First-principles data

compound  space group  functional  result
orthorhombic Zn8PdIr2  Cmmm  r2SCAN meta-GGA  density of states at the Fermi energy 0.38 per eV per atom
orthorhombic ZrY2S5  Pnma  r2SCAN meta-GGA  first-order pressure coefficient of the electronic gap -15.3 meV/GPa; calculated volumetric deformation potential of the energy gap 1.37 eV; calculated hydrostatic deformation potential of the lowest direct gap (dE/d ln V) 1.37 eV; hydrostatic bulk modulus 89.3 GPa
orthorhombic Ga2NbHf  Amm2  r2SCAN meta-GGA  density of states at the Fermi energy 0.49 per eV per atom
Ra2CuO2Br  R-3m  r2SCAN+rVV10  electron effective mass 0.52 m_0